First-principles data

Task: estimate the r²SCANh result for LiNb₂O₅ (P1̄, triclinic).
Answer: calculated energy band gap 0.89 eV